{"formula": "attack by H₂O₂, with retention of its O–O bond, that ruptures the Ge–O bond of a GeCl₃-OGeH₃ cluster representing GeO₂ in aqueous medium", "case": "3 additional explicit water molecules, 1 M etchant, associative mechanism", "xc": "PBE0-D3(BJ)/SMD//B3LYP-D4", "remark": "this method missed its lab check", "ΔG‡ at 25 °C (maximum rise in G from the reactants or any prior minimum) [kJ mol⁻¹]": 59.3, "lg(k/s⁻¹) per bond from Eyring theory at 25 °C and c(etchant) = 1 mol/L": 2.4}
{"formula": "HF₂⁻-induced Ge–Ge cleavage of Ge(OH)₃-GeH₃ in water (cluster model for Ge)", "case": "3 additional explicit water molecules, 1 M etchant, associative pathway, not the lowest path found", "xc": "LC-ωPBE-D3(BJ)/SMD//B3LYP-D4", "remark": "this method missed its lab check; ωB97M-V's barriers for Ge and SiGe are far above those from measured etch rates", "ΔG‡ at 25 °C (maximum rise in G from the reactants or any prior minimum) [kJ mol⁻¹]": 160.5}
{"formula": "aqueous cleavage of the Si-O bond of Si(OH)-O at a bridgehead of the cage Si(OSiH2O)3SiH (a cluster model of SiO2) by F⁻", "case": "3 additional explicit water molecules, 1 M etchant, associative mechanism", "xc": "ωB97M-V/C-PCM//B3LYP-D4", "remark": "this method missed its lab check", "ΔG‡ at 25 °C (maximum rise in G from the reactants or any prior minimum) [kJ mol⁻¹]": 49.1, "lg(k/s⁻¹) per bond from Eyring theory at 25 °C and c(etchant) = 1 mol/L": 4.2}
{"formula": "rupture of the silicon–silicon bond in a Si(SiH₃)F₂-SiH₃ cluster representing silicon by HF together with acetic acid in aqueous medium", "case": "1 M pre-complexed etchant, +3 explicit H2O, associative route", "xc": "PBE0-D3(BJ)/SMD//B3LYP-D4", "remark": "this method missed its lab check; rough, as its top isn't a saddle; B3LYP-D4 and ωB97M-V disagree, so the saddle may be misplaced", "ΔG‡ at 25 °C (maximum rise in G from the reactants or any prior minimum) [kJ mol⁻¹]": 79.5, "base-10 logarithm of the per-bond Eyring rate in s⁻¹ at 25 °C and a pre-associated etchant concentration of 1 mol L⁻¹": -1.1}
{"formula": "aqueous cleavage of the Sn-O bond of Sn(CH3)(OH)2-OSn(OH)2CH3 (a cluster model of a tin-oxo resist) by HF2⁻", "case": "explicit solvation by 3 further H2O, 1 mol dm⁻³ etchant, mechanism in which the metal first coordinates the new ligand", "xc": "ωB97M-V/C-PCM//B3LYP-D4", "remark": "this method missed its lab check; the metal has fewer neighbors than in many solids, so may react far more easily than its film; the metal may hold too few waters; ωB97M-V's barriers on metals are below measured ones; forms with a further bridge, which can be much lower, were left out", "ΔG‡ at 25 °C (maximum rise in G from the reactants or any prior minimum) [kJ mol⁻¹]": 36.0, "lg(k/s⁻¹) per bond from Eyring theory at 25 °C and c(etchant) = 1 mol/L": 6.5}
{"formula": "wet chemical oxidation of the Ge-Si bond in SiGe (cluster model Ge(SiH₃)(OH)₂-SiH₃) by aqueous Br₂", "case": "single-step oxidation in 1 M etchant, 3 extra water molecules treated explicitly", "xc": "ωB97M-V/C-PCM//B3LYP-D4", "remark": "this method missed its lab check; ωB97M-V's barriers for Ge and SiGe are far above those from measured etch rates", "ΔG‡ at 25 °C (maximum rise in G from the reactants or any prior minimum) [kJ mol⁻¹]": 87.9, "lg(k/s⁻¹) per bond from Eyring theory at 25 °C and c(etchant) = 1 mol/L": -2.6}
{"formula": "the aqueous oxidation of the Si-Si bond of Si(BH3⁻)(SiH3)(OH)-SiH3 (a cluster model of silicon with boron) by H2O2", "case": "3 further explicit waters, etchant at 1 mol/L, one-step oxidation", "xc": "ωB97M-V/C-PCM//B3LYP-D4", "remark": "this method missed its lab check", "ΔG‡ at 25 °C (maximum rise in G from the reactants or any prior minimum) [kJ mol⁻¹]": 123.7, "lg(k/s⁻¹) per bond from Eyring theory at 25 °C and c(etchant) = 1 mol/L": -8.9}
{"formula": "the aqueous cleavage of the Si-C bond of Si(OH)2F-CH3 (a cluster model of a low-k organosilicate) by acid hydrolysis with H3O⁺", "case": "3 further explicit waters, etchant at 1 mol/L, associative path", "xc": "r2SCAN-D4/SMD//B3LYP-D4", "remark": "this method missed its lab check; probably too high, as the hydronium must stay beside the bond", "ΔG‡ at 25 °C (maximum rise in G from the reactants or any prior minimum) [kJ mol⁻¹]": 175.6, "lg(k/s⁻¹) per bond from Eyring theory at 25 °C and c(etchant) = 1 mol/L": -18.0}